Calculated properties

monoclinic Mg1 O5 Si1 Ti1 [Cc, no. 9]
functional: r2SCAN meta-GGA
remark: signs depend on the cell's orientation
piezoelectric strain coefficient (d11): -7.5 pC/N
piezoelectric strain coefficient (d12): -7.6 pC/N
piezoelectric strain coefficient (d13): 27.9 pC/N
piezoelectric strain coefficient (d15): -18.5 pC/N
piezoelectric strain coefficient (d24): -2.7 pC/N
piezoelectric strain coefficient (d26): -1.4 pC/N

rhombohedral Ba1 H1 P1 [R3m, no. 160]
functional: r2SCAN meta-GGA
remark: without LO-TO splitting
highest zone-center phonon: 2210 cm⁻¹

hexagonal Fe1 Mn3 O8 [P63mc, no. 186]
functional: r²SCAN+U
mean on site force constant (Mn): 447 N/m
mean on site force constant (Fe): 304 N/m
mean on site force constant (O): 234 N/m

orthorhombic As1 In1 Se1 [Pnma, no. 62], valence-band holes
functional: HSE06 + SOC
Seebeck coefficient at 900 K (doping 1e+18 per cm³): 677 μV/K
Seebeck coefficient at 900 K (doping 1e+19 per cm³): 488 μV/K
Seebeck coefficient at 900 K (doping 1e+20 per cm³): 293 μV/K
Seebeck coefficient at 900 K (doping 1e+21 per cm³): 111 μV/K

monoclinic C8H16Au2N8Zn [C2/m, no. 12]
functional: r²SCAN+rVV10
remark: without LO-TO splitting
highest zone-center phonon: 3514 cm⁻¹

βII-Li2ZnSiO4
functional: r2SCAN meta-GGA
remark: signs depend on the cell's orientation
electrons' part of the Pockels coefficient (r33): -0.34 pm/V
electrons' part of the Pockels coefficient (r23): 0.15 pm/V
electrons' part of the Pockels coefficient (r13): 0.01 pm/V
electrons' part of the Pockels coefficient (r42): 0.14 pm/V
electrons' part of the Pockels coefficient (r51): 0.01 pm/V

monazite-type PrPO4
functional: r2SCAN meta-GGA
rms displacement along one axis at 298 K (Pr): 0.067 Å
rms displacement along one axis at 298 K (P): 0.064 Å
rms displacement along one axis at 298 K (O): 0.088 Å

monoclinic F1 O6 P2 Sb1 [C2/c, no. 15]
functional: r²SCAN+rVV10
energy above hull: 48 meV/atom
cohesive energy: 4.95 eV/atom
density: 3.38 g/cm³
formation energy with spin-orbit coupling: -2.155 eV/atom